Computed values

Calculations on monoclinic InSrClBr2 in P2_1/m (-1.2% (001) biaxial strain) with r2SCAN meta-GGA yield a longest distance from Sr to its first shell of neighbours of 3.128 Å and a strain normal to the (001) plane of 1.272 %.